Computed values

Formula; Symmetry; Theory; Remark; Formation energy [eV per atom]
CeRh2Ge2; I4/mmm; LDA; doubtful: it includes the strain energy of another functional's geometry; -0.83
Sc2PdCu2; I4/mmm; LDA; doubtful: it includes the strain energy of another functional's geometry; -0.51
tetragonal SrAuZn₂Sn intermetallic; I4mm; LDA; doubtful: it includes the strain energy of another functional's geometry; -0.46
orthorhombic LaAgGa₂ intermetallic; Cmcm; r²SCAN; -; -0.54